Calculated properties

## O vacancy close to the Si(001)/HfO$_{2}$ interface, 0.3 Å into the amorphous HfO2 from interface 1, the upper (001) face of Si against HfO2, total charge +2, reaction: H in the O vacancy + H on a nearby anion → the vacancy + H2
r²SCAN results
remark: one path at one site in one model; only H's modes are counted; not checked against measurements
zero-point correction to the forward barrier (with hydrogen): -0.071 eV
zero-point correction to the forward barrier (with deuterium): -0.050 eV
zero-point correction to the reverse barrier (with hydrogen): -0.007 eV
zero-point correction to the reverse barrier (with deuterium): -0.005 eV
zero-point correction to the reaction energy (with hydrogen): -0.064 eV
zero-point correction to the reaction energy (with deuterium): -0.045 eV

## O vacancy close to the Si(001)/SiO$_{2}$ interface, 0.1 Å into the Si from interface 1, total charge +1, reaction: Si-H-Si → Si-Si + H on a nearby anion
r²SCAN results
remark: one path at one site in one model; more than one step, with one saddle converged; the products have a lower arrangement; only H's modes are counted; not checked against measurements
zero-point correction to the forward barrier (with hydrogen): -0.117 eV
zero-point correction to the forward barrier (with deuterium): -0.083 eV
zero-point correction to the reverse barrier (with hydrogen): -0.192 eV
zero-point correction to the reverse barrier (with deuterium): -0.136 eV
zero-point correction to the reaction energy (with hydrogen): 0.075 eV
zero-point correction to the reaction energy (with deuterium): 0.053 eV